First-principles data

When Ba3In8Sn3 in Immm is calculated with DFT-r2SCAN, the electrons per atom (filled shells, Sn 5s) is 1.6, the band centre from the Fermi level (filled shells, Sn 5s) is -6.76 eV, the electrons per atom (filled shells, Sn 5p) is 2.6 and the band centre from the Fermi level (filled shells, Sn 5p) is -2.63 eV.